1. tetragonal InCo2Zr2 (P4/mbm, no. 127), reaction: uptake_O2: the RPA on a reaction (on r²SCAN's orbitals) energy given off on taking up O2 by the RPA 10.46 eV per molecule